Formula, Symmetry, Functional, Remark, Highest phonon wavenumber at q = 0 (without LO–TO splitting) [cm^-1]
Y₂TeS, "P6₃/mmc, no. 194", BEEF-vdW, without LO-TO splitting, 302